A neutral Cu antisite on the Se site in Sr2Cu2SSeF2 (space group P4mm, no. 99) (32-atom cell, μi = μi(pure element)) was studied in r2SCAN+D3(BJ) (remark: doubtful: it includes the strain energy of another functional's geometry), where its E_form equals 4.37 eV. Within HSE06, Ba2MgSbO6 (space group Fm-3m, no. 225) is found to have a density of electronic states g(E) within roughly 0.4 eV on either side of the Fermi level of 0.557 states/eV per atom. Se substituting for Te in PdTe2 (space group P-3m1) (1 in 36) was studied in PET-OMat-S (machine-learned potential), where its substitutional energy equals 0.15 eV. Within r2SCAN, Ag3BiS2Se2 (space group P1, no. 1) is found to have an atomic volume of 26.5 Å³ per atom. The (010) surface plane of Cu2GeS3 (space group Fdd2, no. 43) (5.6 Å thick film) was studied in HSE12s, where its electron affinity χ equals 5.25 eV. Within HSE06, SrCaSn2Te4 (space group P2/m, no. 10) is found to have an atomic volume of 34.0 Å³ per atom. A 2D sheet of ReTe2 was studied in HSE06, where its lattice parameter a equals 7.005 Å, its b lattice parameter equals 7.142 Å and its thickness excluding van der Waals radii equals 4.114 Å. The (11-20) surface of TaSnSe2 (space group P-6m2) (10.2 Å film) was studied in r2SCAN+SOC, where its workfunction equals 4.24 eV. MnNi6Ga (space group P4/mmm, no. 123) was studied in r2SCAN, where its lattice parameter a equals 3.563 Å, its c-axis length equals 7.020 Å, its mass density equals 8.883 g/cm^3, its mean NN distance equals 2.497 Å and its average distance between Ga and its 12 nearest neighbours equals 2.503 Å. Within PBEsol, HfTi2PtAu2Al3 (space group Amm2, no. 38) is found to have an atomic volume of 16.7 Å³ per atom. Within WC, the (001) surface plane of ScTiSi (space group P4/nmm, no. 129) (7.2 Å thick film) is found to have a calculated bandgap energy of 0.00 eV. The (100) surface plane of LiVF4 (space group Cmmm, no. 65) (9.6 Å thick film) was studied in PBEsol+SOC, where its net magnetic moment μ equals 0.33 μB per atom. Within PBEsol, the (100) surface plane of WFeIr2 (space group I4/mmm, no. 139) (3.8 Å thick film) is found to have a workfunction of 5.06 eV. Within r2SCAN+D3(BJ), a 2D sheet of Ag2RhCl6 (space group R-3, no. 148) (2-layer) is found to have a cleaving energy of 0.27 J m⁻². Within GW (G₀W₀@PBEsol), the (100) surface plane of In4GaP5 (space group I-4, no. 82) (13.7 Å thick film) is found to have a calculated minimum direct energy gap of 1.835 eV. Measurements on bulk Ga0.2In0.8P (alloy, F-43m) find a band gap of 1.54 eV (single crystal, 300 K, direct, absorption). Within r2SCAN, Rh-site Ru in KRhTe2 (space group P-3m1, no. 164) (1/9 substitution) is found to have a lattice parameter a of 4.095 Å, a c-axis length of 7.779 Å, a doped-site bond distance d_avg, averaged over the 6 nearest neighbours of 2.708 Å and a per-atom volume change ΔV/V0 of -0.024 %. Within LDA, the (100) surface plane of Ti4MoIr3 (space group I4/mmm, no. 139) (4.4 Å thick film) is found to have a workfunction of 4.10 eV. Within LDA, O-site N in Na2SO3 (space group P-3, no. 147) (1/18 substitution) is found to have a total magnetic moment per cell of 1 Bohr magnetons and a highest spin magnetic moment among all atomic sites of 0.368 Bohr magnetons. NbNi2Te2Se (space group P21/m, no. 11) was studied in r2SCAN+rVV10 (remark: doubtful: it includes the strain energy of another functional's geometry), where its formation enthalpy equals -0.47 eV/atom. Ti substituting for V (site 2 of 2) in V3Mo5 (space group P4/mmm) (16.7% Ti) was studied in LDA, where its density of electronic states g(E) within roughly 0.4 eV on either side of the Fermi level equals 0.707 states/eV per atom. Within HSE06, the (100) surface plane of BaIrPdIn2 (space group P4/nmm, no. 129) (7.0 Å thick film) is found to have a calculated bandgap energy of 0.00 eV. Within GAM, the (110) surface plane of Ni2AgCu5 (space group Pmm2, no. 25) (8.3 Å thick film) is found to have a workfunction of 4.58 eV. Within rMS-RPBEl, TiNi2Al5 (space group I4/mmm, no. 139) is found to have a density of electronic states g(E) within roughly 0.4 eV on either side of the Fermi level of 0.328 states/eV per atom. Within r2SCAN, the (111) surface of Ta2Co6B (space group Fm-3m) (16.9 Å film) is found to have a net magnetic moment μ of 0.21 μB per atom.